| crystal | symmetry | case | functional | density of states within about 0.2 eV of the Fermi energy [states/eV per atom] |
|---|---|---|---|---|
| Hf3TaSe8 | C2/m | sheet, 2 layers | PBE+D3(BJ) | 0.290 |